compound & symmetry & system & functional & remark & ΔE_f [eV] \\
\hline
tetragonal Ti-Au-In compound TiAuIn2 & P4/mmm, tetragonal & neutral indium-on-gold antisite defect (In_Au), 32-atom supercell, elemental reference states & r2SCAN & - & 0.6 \\
tetragonal V-Ni-In compound VNi5In & P4/mmm, tetragonal & neutral vanadium-on-nickel antisite defect (10-fold site), 28-atom supercell, elemental reference states & SOGGA11 & doubtful: it includes the strain energy of another functional's geometry & 1.4 \\
tetragonal Ni7GaP2 (nickel gallium phosphide) & I4/mmm, tetragonal & neutral nickel vacancy (V_Ni) (12-fold site), 50-atom supercell, elemental reference states & MACE-MPA-0 (machine-learned potential) & - & 1.0 \\
trigonal In3NP2 & P3m1, trigonal & neutral nitrogen vacancy (V_N) (site 2 of 2), 36-atom supercell, elemental reference states & r2SCAN & - & 0.7 \\
Ti2Mo2S5Se3 & P3m1 & neutral Se vacancy (site 1 of 3), 36-atom cell, from the pure elements & rev-vdW-DF2 & - & 3.0 \\
cubic V-Ir-Al compound V6IrAl & Pm-3, cubic & neutral vanadium vacancy (Vac_V), 32-atom supercell, elemental reference states & r2SCAN & - & 3.1 \\
tetragonal Sr-Zn-Ga compound Sr2Zn3Ga5 & P-4m2, tetragonal & neutral strontium vacancy (V_Sr), 30-atom supercell, elemental reference states & r2SCAN+D3(BJ)-ATM & - & 3.5 \\
tetragonal Nb-Rh-Au compound NbRhAu & I4mm, tetragonal & neutral rhodium-on-gold antisite defect (Rh_Au), 27-atom supercell, elemental reference states & OFR2 & doubtful: it includes the strain energy of another functional's geometry & -0.1 \\